Simulation summary

PBEsol predicts that Co substituting for Ni in titanium nickel silicide (TiNiSi4) (P4/mmm) (1/4 substitution) has a substitutional energy of -0.14 eV.